* InGaZnO4 in the amorphous phase, O atom (bonded to 1 In, 1 Ga and 1 Zn; to 2 In and 1 Ga without the defect; 2.49 Å from the defect) at interstitial H (charge -1; as H on metal; nearest metals In at 1.8 Å, In at 1.8 Å, Ga at 2.7 Å, Ga at 3.1 Å and In at 3.2 Å): LAK on r2SCAN geometries (remark: such values missed their lab check; a learned potential made the glass; usually not the lowest form at this charge) C_Q(¹⁷O) 4.30 MHz
* RP-phase Ba2TiO4, (001) film at 0% biaxial strain, space group Fmm2, the ideal Ruddlesden-Popper cell's axes a ≤ b, single domain at 0 K and fixed strain: DFT (PBEsol) (remark: the same calculation in r2SCAN+rVV10 missed its lab check; functionals disagree on whether it's polar; the cell is polar, so this may be a frozen ferroelectric's response) static relative permittivity ε_r (lowest principal value) 21.0, intermediate principal static dielectric constant 114, highest principal value of the static permittivity tensor 189
* Cu (111), bare, reaction thiophene → C4H4S* (with its ring open), 0.88 nm² periodic slab, gas held at 10 Pa: transition-state theory on optB88-vdW//r2SCAN+rVV10 (remark: r2SCAN+rVV10 missed its lab check on sticking probabilities) Arrhenius activation energy E_a with the adsorbed state as initial state, T = 250 °C 0.91 eV, common logarithm of the forward reaction rate coefficient (per second, from the adsorbed state) at 250 °C 2.9, log10 of the back-reaction rate constant in s⁻¹ at 250 °C 7.8, log10(forward TOF / s⁻¹) at 250 °C, without the back reaction -3.3
* HMe-amd adsorbed on Si-terminated NiSi2(111), HMe-amd: N,N'-dimethylacetamidine: RPBE//rev-vdW-DF2 (remark: the same calculation in rev-vdW-DF2 missed its lab check) adsorption energy (negative values indicate binding) -0.43 eV, formation energy relative to CH4(g), NH3(g) and H2(g) 4.89 eV